Calculated properties

When ZrTaSi2 [#59] is calculated with DFT (PBEsol), the formation energy is -0.48 eV per atom. When Mg2SnTiO6 [#123] is calculated with DFT (PBEsol), the formation energy is -2.09 eV per atom. When delta-NbN is calculated with PBE+SOC, the formation energy is -0.96 eV per atom. As measured, NbN (phase not stated) has a formation enthalpy of -59 kcal/mol (298 K). When Ti2N2O [#36] is calculated with DFT (PBE), the formation energy is -1.84 eV per atom. We ran PBE+D3(BJ) on ZrPt3Se5Te3 [#156] and found that its formation energy is -0.60 eV per atom. We ran WC on NaBiRu2O6 [#146] (remark: doubtful: it includes the strain energy of another functional's geometry) and found that its formation energy is -1.20 eV per atom. When Ba3AsSb [#221] is calculated with vdW-DF-C09, the formation energy is -0.90 eV per atom. We ran RPBE on BaCaPd2Si2 [#25] and found that its formation energy is -0.64 eV per atom. We ran DFT (PBEsol) on K2TaVO6 [#123] and found that its formation energy is -2.46 eV per atom. We ran MACE-MPA-0 (machine-learned potential) on LuYSc2O6 [#44] and found that its formation energy is -3.64 eV per atom. When TaCr4C5 [R-3m] is calculated with MS2 (remark: doubtful: it includes the strain energy of another functional's geometry), the formation energy is 0.23 eV per atom. We ran DFT (PBEsol) on CdMg3SSe3 [#160] and found that its formation energy is -1.09 eV per atom.